First-principles data

Compound  System  Method  Remark  Result
TiO<sub>2</sub>(101) (anatase, clean surface)  F atom (bonded to Mo; F-Mo 1.84 Å; one of 2 alike) of intact adsorbed MoF6, at a coverage of 0.86/nm²  PBEsol ΔSCF on r2SCAN+rVV10 geometries  its lab check passed, but had no case like this; at best metastable, as a reacted form is lower  BE(F 1s) relative to E<sub>vac</sub> of the surface prior to adsorption (single-line experimental calibration) 690.27 eV
chlorinated (-111) surface of monoclinic HfO<sub>2</sub> carrying 2.3 terminal (singly bonded) and 6.9 bridging Cl per nm²  F atom (bonded to 2 Hf of the surface) of reacted HF (split into F (on Hf) and H (on Cl)), at a coverage of 0.76/nm²  PBEsol ΔSCF on r2SCAN+rVV10 geometries  its lab check passed, but had no case like this; other products may be lower  BE(F 1s) relative to E<sub>vac</sub> of the surface prior to adsorption (single-line experimental calibration) 691.12 eV
p(2×2) asymmetric-dimer phase of clean Si<sub>0.5</sub>Ge<sub>0.5</sub>(100)  F atom (bonded to C; one of 6 alike) of intact adsorbed hexafluorobutadiene, at a coverage of 0.82/nm²  PBEsol ΔSCF on r2SCAN+rVV10 geometries  its lab check passed, but had no case like this; one random arrangement of the alloy  BE(F 1s) relative to E<sub>vac</sub> of the surface prior to adsorption (single-line experimental calibration) 691.24 eV
fluorinated α-Al<sub>2</sub>O<sub>3</sub>(1-102) with 8.2 terminal and 8.2 bridging F per nm²  surface F atom (bonded to 2 Al; 1.4 Å below the adsorbate-free surface's top heavy atom) beside reacted HfCl4 (split into Cl3Hf (on F) and Cl (on Al)), at a coverage of 0.82/nm²  HSE06 ΔSCF on r2SCAN+rVV10 geometries  its lab check passed, but had no case like this; the surface is metastable, as it has a lower form; other products may be lower  BE(F 1s) relative to E<sub>vac</sub> of the surface prior to adsorption (single-line experimental calibration) 695.29 eV
bare GaN(10-10) surface  F atom (bonded to Si, and to Ga of the surface; F-Si 1.76 Å, F-surface Ga 2.04 Å) of intact adsorbed SiF4, at a coverage of 1.01/nm²  HSE06 ΔSCF on r2SCAN+rVV10 geometries  its lab check passed, but had no case like this; partly dissociated, with a bond stretched by over 18%  BE(F 1s) relative to E<sub>vac</sub> of the surface prior to adsorption (single-line experimental calibration) 691.09 eV
fluorinated wurtzite ZnO(10-10) with 11.9 F per nm²  surface F atom (bonded to 3 Zn; 1.2 Å below the adsorbate-free surface's top heavy atom) beside reacted ClF3 (split into ClF2 (on O and Zn) and F (on Zn)), at a coverage of 0.75/nm²  PBEsol ΔSCF on r2SCAN+rVV10 geometries  its lab check passed, but had no case like this; the surface is metastable, as it has a lower form; other products may be lower  BE(F 1s) relative to E<sub>vac</sub> of the surface prior to adsorption (single-line experimental calibration) 691.23 eV
bare Al(111)  F atom (bonded to Al of the surface; one of 2 alike) of reacted MoF6 (split into F4Mo (on Al) and 2 × F (on Al)), coverage 0.91 per nm²  PBEsol ΔSCF on r2SCAN+rVV10 geometries  its lab check passed, but had no case like this; other products may be lower  F 1s binding energy (referenced to the Fermi level, calibrated to one measured line) 683.78 eV
clean h-La<sub>2</sub>O<sub>3</sub>(0001) surface  F atom (bonded to Mo, and to 2 La of the surface; one of 2 alike) of intact adsorbed MoF6, at a coverage of 0.83/nm²  HSE06 ΔSCF on r2SCAN+rVV10 geometries  its lab check passed, but had no case like this; partly dissociated, with a bond stretched by over 18%; at best metastable, as a reacted form is lower; a bond of the surface opens; a little less sure, as it converged slowly  BE(F 1s) relative to E<sub>vac</sub> of the surface prior to adsorption (single-line experimental calibration) 689.11 eV
orthorhombic Hf<sub>0.5</sub>Zr<sub>0.5</sub>O<sub>2</sub>(100) slab supported on non-crystalline SiO<sub>2</sub>  added F atom (bonded to 1 Zr at 2.15 Å and 1 Hf at 2.16 Å with an angle of 108°; 0.8 Å into the orthorhombic Hf0.5Zr0.5O2 from the interface) at an O vacancy with added 2 F (charge 0; 0.7 Å into the orthorhombic Hf0.5Zr0.5O2 from the interface) in a stack  r2SCAN ΔSCF on HSE06 geometries  atoms' shifts narrowly missed their lab check; one small model of the interface; the alloy is an ordered stand-in  core-level F 1s binding energy (from the valence band maximum of orthorhombic Hf0.5Zr0.5O2, calibrated to one measured line) 683.30 eV
TiN(111) slab capped by a complete layer of NH in place of the next N plane  F atom (bonded to Ti of the surface; one of 2 alike) of reacted XeF2 (split into Xe (with no bond to the surface) and 2 × F (on Ti)), at a coverage of 1.08/nm²  r2SCAN ΔSCF on r2SCAN+rVV10 geometries  its lab check passed, but had no case like this; an idealized termination; other products may be lower  F 1s binding energy (referenced to the Fermi level, calibrated to one measured line) 683.93 eV
hydrogen-passivated Si(110) surface with one H per outermost Si atom  F atom (bonded to Si of the surface; one of 3 alike) of reacted ClF3 (split into Cl (on Si) and 3 × F (on Si)), at a coverage of 0.80/nm²  r2SCAN ΔSCF on r2SCAN+rVV10 geometries  other products may be lower  BE(F 1s) relative to E<sub>vac</sub> of the surface prior to adsorption (single-line experimental calibration) 691.23 eV